Computed values

K(110)/rhombohedral oxyfluoride-structured YOF(0001) stack by r2SCAN+rVV10 → separation between the metal and substrate slabs 2.63 Å
Zr(0001) on Sc2O3(110) (bixbyite structure) by r2SCAN+rVV10 → separation between the metal and substrate slabs 1.32 Å
Pd(001)/lithiophosphate-structured Li<sub>3</sub>PO<sub>4</sub>(010) stack by r2SCAN+rVV10 → separation between the metal and substrate slabs 2.32 Å
TiN(001) on Hf-ended SrHfO3(101) (orthorhombic perovskite structure) by r2SCAN+rVV10 → separation between the metal and substrate slabs 2.11 Å
Pd(111)/Ta-terminated TaN(0001) (ε-TaN type) stack by r2SCAN+rVV10 → separation between the metal and substrate slabs 1.92 Å
Cu(001)/orthorhombic perovskite-structured NaTaO<sub>3</sub>(001) stack by r2SCAN+rVV10 → separation between the metal and substrate slabs 1.68 Å
Bi(0001) on CaZrO3(001) (orthorhombic perovskite structure) by r2SCAN+rVV10 → separation between the metal and substrate slabs 2.64 Å
Cr(110)/orthorhombic perovskite-structured LaScO<sub>3</sub>(001) stack by r2SCAN+rVV10 → separation between the metal and substrate slabs 1.47 Å